DFT results

Formula; Space group; Theory; Result
NaLuSe2; R-3m; HSE06; theoretical band gap 2.8 eV
SnPbSi4Ge6; #5; PET-OMat-S (machine-learned potential); "vt (polycrystal) 2.834 km s⁻¹; θD from elastic constants 320.9 K"